DFT results

Formula; System; Functional; Remark; Shortest edge length of the pseudo-cubic unit cell [angstrom]; Intermediate pseudocubic lattice constant [angstrom]; Longest edge of the pseudocubic cell [angstrom]
antipolar orthorhombic (Pbca) HfO2 with Sn on 6.25% of the cation sites; clamped to the polar phase's (001) plane at 0% biaxial strain, in its own lowest orientation, one quasi-random Hf30Sn2O64 cell; DFT-r2SCAN; not checked against measurements; 5.006; 5.027; 5.255
Pbcn-phase Hf0.5Zr0.5O2 with Sc and W substituting 6.25% and 3.12% of the cations, respectively; zero stress, one Zr15Hf14Sc2WO64 special quasirandom structure (SQS); DFT-PBEsol; not checked against measurements; 4.930; 5.195; 5.695
noncentrosymmetric orthorhombic Pca2₁ polymorph of Hf0.5Zr0.5O2; epitaxially strained to the (011) plane of the polar phase at +2% biaxial strain, in its own lowest-energy orientation, single Hf16Zr16O64 SQS; DFT-PBEsol; not checked against measurements; 5.039; 5.074; 5.347
orthorhombic antipolar ZrO2 (space group No. 61, Pbca) containing aluminum on 12.5% and tungsten on 6.25% of its cation sites; zero stress, one Zr26Al4W2O64 special quasirandom structure (SQS); DFT-r2SCAN; not checked against measurements; 4.998; 5.055; 5.213
Hf0.75Zr0.25O2 + 6.25 at.% Sr (cation basis), orthorhombic Pbca, antipolar, with 3.12% of O sites empty to balance the dopant charge; zero stress, one Hf23Zr7Sr2O62 special quasirandom structure (SQS); DFT (LDA); not checked against measurements; 4.958; 5.055; 5.212
monoclinic P21/c HfO2 with 12.5% cation-site Y doping and 3.12% of O sites vacant for charge compensation; epitaxially strained to the (001) plane of the polar phase at +2% biaxial strain, in its own lowest-energy orientation, single Hf28Y4O62 SQS; r2SCAN+rVV10; not checked against measurements; 5.150; 5.158; 5.349
antipolar orthorhombic (Pbca) ZrO2 with Ce on 12.5% of the cation sites; clamped to the polar phase's (001) plane at -2% biaxial strain, in its own lowest orientation, one quasi-random Zr28Ce4O64 cell; DFT-r2SCAN; not checked against measurements; 5.021; 5.217; 5.318
ZrO2:(La,Nb) in the polar Pca2₁ phase, on 6.25% and 6.25% of cation sites respectively; epitaxially strained to the (001) plane of the polar phase at 0% biaxial strain, in its own lowest-energy orientation, single Zr28La2Nb2O64 SQS; r2SCAN+rVV10; not checked against measurements; 5.097; 5.117; 5.293